First-principles data

| Crystal | Case | Functional | Remark | Reaction energy of the ligand's uptake [eV] |
|---|---|---|---|---|
| CoCl2(10-14) | reaction Co* + THF(g) → Co(THF)* at a top Co atom (originally bonded to 5 Cl), lateral cell area of 1.49 nm² | rev-vdW-DF2//r²SCAN+rVV10 | not checked against measurements | -0.88 |